Simulation summary

Formula & Symmetry & Theory & Result \\
\hline
YNi2In & R-3m & MACE-MPA-0 (machine-learned potential) & Hill shear modulus 31.21 GPa; isotropic Young's modulus in the Voigt–Reuss–Hill (VRH) scheme 80.29 GPa; stiffness matrix element C11 153.6 GPa; stiffness matrix element C12 74.53 GPa; stiffness matrix element C13 46.83 GPa; stiffness matrix element C33 48.25 GPa \\
Al₃Ga₃SbP₂As₃ & Cm, #8 & PET-OMAD-S (machine-learned potential) & Hill shear modulus 38.09 GPa; isotropic Young's modulus in the Voigt–Reuss–Hill (VRH) scheme 96.05 GPa; maximum phonon frequency at Γ (simulation cell) 392.8 cm⁻¹; energy of mixing ΔE_mix (reference states: GaAlPAs and GaAlSbAs, both in space group R3m) 0.523 meV per atom; Poisson's ratio (Hill) 0.261; Vickers hardness (empirical model) 5.752 GPa \\
MgPb2S3 & Immm & MACE-MPA-0 (machine-learned potential) & Hill shear modulus 15.59 GPa; isotropic Young's modulus in the Voigt–Reuss–Hill (VRH) scheme 42.59 GPa; Poisson's ratio (Hill) 0.366; polycrystalline longitudinal sound velocity 3.464 km/s; speed of sound (shear waves, polycrystal) 1.592 km/s; Debye temperature from elastic constants 185.0 K \\
Ca3Ag3AsP2 & P-6 & PBEsol & Hill shear modulus 45.49 GPa; isotropic Young's modulus in the Voigt–Reuss–Hill (VRH) scheme 113.5 GPa; maximum phonon frequency at Γ (simulation cell) 260.0 cm⁻¹; energy of mixing ΔE_mix (reference states: CaAgAs and CaAgP, both in space group P6̄2m) 3.667 meV per atom; Poisson's ratio (Hill) 0.248; polycrystalline longitudinal sound velocity 4.987 km/s \\
RhTiP & F4̄3m, #216 & PET-OMAD-S (machine-learned potential) & Hill shear modulus 65.02 GPa; isotropic Young's modulus in the Voigt–Reuss–Hill (VRH) scheme 175.1 GPa; stiffness matrix element C11 244.8 GPa; stiffness matrix element C12 162.1 GPa; stiffness matrix element C44 88.06 GPa; Poisson's ratio (Hill) 0.346 \\
Ba₂SiSSe₃ & P2₁/m, #11 & SevenNet-l3i5 (machine-learned potential) & Hill shear modulus 6.54 GPa; isotropic Young's modulus in the Voigt–Reuss–Hill (VRH) scheme 17.43 GPa; Poisson's ratio (Hill) 0.333 \\
In₃AsS₃ & Cm, #8 & PBEsol & Hill shear modulus 12.90 GPa; isotropic Young's modulus in the Voigt–Reuss–Hill (VRH) scheme 33.26 GPa; Poisson's ratio (Hill) 0.289; polycrystalline longitudinal sound velocity 3.127 km/s; speed of sound (shear waves, polycrystal) 1.704 km/s \\
GaAl₇Cd₆Pt₂Sr₄ & I4̄2m, #121 & PET-MAD-S 1.6 (machine-learned potential) & Hill shear modulus 23.31 GPa; isotropic Young's modulus in the Voigt–Reuss–Hill (VRH) scheme 61.71 GPa; maximum phonon frequency at Γ (simulation cell) 314.7 cm⁻¹; energy of mixing ΔE_mix (reference states: Sr₂PtCd₃Ga₄ and Sr₂PtCd₃Al₄, both in space group P4̄m2) -1.070 meV per atom; Poisson's ratio (Hill) 0.324; polycrystalline longitudinal sound velocity 3.835 km/s \\
NiCoIr₂ & I4/mmm, #139 & MACE-MPA-0 (machine-learned potential) & Hill shear modulus 153.1 GPa; isotropic Young's modulus in the Voigt–Reuss–Hill (VRH) scheme 392.2 GPa; stiffness matrix element C11 464.0 GPa; stiffness matrix element C12 217.6 GPa; stiffness matrix element C13 224.2 GPa; stiffness matrix element C33 424.2 GPa \\
NiHfMg & P6̄2m, #189 & SevenNet-0 (machine-learned potential) & Hill shear modulus 10.44 GPa; isotropic Young's modulus in the Voigt–Reuss–Hill (VRH) scheme 30.37 GPa; stiffness matrix element C11 114.7 GPa; stiffness matrix element C12 105.2 GPa; stiffness matrix element C13 110.6 GPa; stiffness matrix element C33 118.2 GPa \\
SnGa₅Ti₄ & P4/m, #83 & MACE-MPA-0 (machine-learned potential) & Hill shear modulus 56.90 GPa; isotropic Young's modulus in the Voigt–Reuss–Hill (VRH) scheme 143.4 GPa; stiffness matrix element C11 163.1 GPa; stiffness matrix element C12 49.99 GPa; stiffness matrix element C13 76.01 GPa; stiffness matrix element C33 171.1 GPa \\
Ga₆LaCa₂ & P6/mmm, #191 & PET-MAD-S 1.6 (machine-learned potential) & Hill shear modulus 33.16 GPa; isotropic Young's modulus in the Voigt–Reuss–Hill (VRH) scheme 82.94 GPa; stiffness matrix element C11 123.2 GPa; stiffness matrix element C12 32.66 GPa; stiffness matrix element C13 34.38 GPa; stiffness matrix element C33 67.99 GPa \\
SnPbMg₂Te₄ & P2/m, #10 & PET-OMAD-S (machine-learned potential) & Hill shear modulus 23.67 GPa; isotropic Young's modulus in the Voigt–Reuss–Hill (VRH) scheme 60.47 GPa; Poisson's ratio (Hill) 0.277; polycrystalline longitudinal sound velocity 3.482 km/s; speed of sound (shear waves, polycrystal) 1.933 km/s; Debye temperature from elastic constants 208.6 K \\
Au₂RbCsS₄ & P4/m, #83 & PBEsol & Hill shear modulus 12.77 GPa; isotropic Young's modulus in the Voigt–Reuss–Hill (VRH) scheme 32.90 GPa; maximum phonon frequency at Γ (simulation cell) 327.3 cm⁻¹; energy of mixing ΔE_mix (reference states: RbAuS₂ and CsAuS₂, both in space group P4/mbm) 1.279 meV per atom; Poisson's ratio (Hill) 0.288; polycrystalline longitudinal sound velocity 2.764 km/s \\
Li₂BrI & Cm, #8 & PET-OMat-S+D3(BJ) (machine-learned potential) & Hill shear modulus 5.92 GPa; isotropic Young's modulus in the Voigt–Reuss–Hill (VRH) scheme 16.19 GPa; Poisson's ratio (Hill) 0.367; polycrystalline longitudinal sound velocity 2.888 km/s; speed of sound (shear waves, polycrystal) 1.324 km/s; Debye temperature from elastic constants 147.9 K \\
Sn₂VHfO₈ & Immm, #71 & r²SCAN & Hill shear modulus 103.4 GPa; isotropic Young's modulus in the Voigt–Reuss–Hill (VRH) scheme 268.3 GPa; max. atomic spin moment ms 0.889 μB; energy of mixing ΔE_mix (reference states: VSnO₄ and HfSnO₄, both in space group Cmmm) 24.48 meV per atom; Poisson's ratio (Hill) 0.298; polycrystalline longitudinal sound velocity 7.134 km/s \\